Computed values

Mg3NiO4 [Pm-3m] was studied in HSE06, on the structure from r2SCAN+U, of the electrons alone, at long wavelengths, where its index of refraction calculated with HSE06 equals 1.882 and its HSE06 birefringence equals 0.000.
Be$_{2}$PN$_{3}$ [Cmc2$_{1}$] was studied in HSE06, on the structure from r2SCAN, of the electrons alone, at long wavelengths, where its index of refraction calculated with HSE06 equals 2.072 and its HSE06 birefringence equals 0.048.
Within HSE06, on the structure from r2SCAN, of the electrons alone, at long wavelengths, La3Fe5O12 [Ia-3d] is found to have an index of refraction calculated with HSE06 of 2.162 and a HSE06 birefringence of 0.000.